Simulation summary

Formula & Symmetry & System & Method & V/N [Å³ per atom] \\
\hline
Sc$_5$InN$_6$ & C2/m & +1% isotropic strain within the (001) plane & PET-MAD-S 1.6+D3(BJ) (machine-learned potential) & 11.5 \\